compound & symmetry & theory & E_f [eV/atom] \\
\hline
monoclinic MnZnF5 & P2_1/c & r²SCAN+U & -2.67 \\
hexagonal Bi2AuSc6 & P-62m & r²SCAN & -0.65 \\
monoclinic Fe4La2Sb5 & Cm & r²SCAN & -0.47 \\
AgNpO2(SeO3) & P-1 & r²SCAN+U & -1.84 \\
orthorhombic Mo2W3Nb & Imma & r²SCAN & -0.06 \\
orthorhombic FeMoWB2 & Imm2 & r²SCAN & -0.39 \\
tetragonal PdNiCaAs2 & I-4m2 & r²SCAN & -0.72 \\
orthorhombic CoCeRbS3 & Cmcm & r²SCAN+rVV10 & -1.57 \\
monoclinic Y2TbLi3Se6 & C2/m & r²SCAN & -1.96 \\
hexagonal YSrSi4N7 & P6_3mc & r²SCAN & -1.47 \\
rhombohedral Tl5K3Br8 & R-3m & r²SCAN+rVV10 & -1.32 \\
orthorhombic ScPoBr & Pmmn & r²SCAN+rVV10 & -1.46 \\
monoclinic BeHgTe2 & Cm & r²SCAN+rVV10 & -0.28 \\
orthorhombic AlMgGe & Pnma & r²SCAN & -0.08 \\
cubic Gd2EuO4 & Fd-3m & r²SCAN & -3.49 \\
Ag2Au2Ga & Cmcm & r²SCAN & -0.06 \\
monoclinic Mg2CaSr8 & C2/m & r²SCAN & 0.02 \\
trigonal RhCdRbCl6 & P312 & r²SCAN+rVV10 & -1.40 \\
rhombohedral ULiS2 & R-3m & r²SCAN & -1.74 \\
orthorhombic Nb2SnF11 & Ibam & r²SCAN & -3.08 \\
NbVAu & Fmm2 & r²SCAN & -0.07 \\
tetragonal Pd4FeV & P4/mmm & r²SCAN & -0.22 \\
hexagonal BiHf4SbAs2 & P-6m2 & r²SCAN & -0.82 \\
HAsO2 & Pna21 & r²SCAN+rVV10 & -1.20 \\